Within r2SCAN+rVV10, Hf2Zr2NbVN6 (space group P3m1, #156) (1/1 superlattice) (remark: not the ground state) is found to have a calculated bandgap energy of 0.00 eV. A sheet of WS2 (two layers, turned 180°, S over W) was studied in HSE06, where its calculated bandgap energy equals 1.96 eV. hcp Li (space group P63/mmc, #194) was studied in LDA (VWN), where its calculated bandgap energy equals 0.00 eV. In the lab, Li (bcc, Im-3m) shows a band gap of 0 eV (a metal, no gap). An atomically thin sheet of WSSe (parallel bilayer, S-on-Se stacking) was studied in PBE, where its calculated bandgap energy equals 1.11 eV.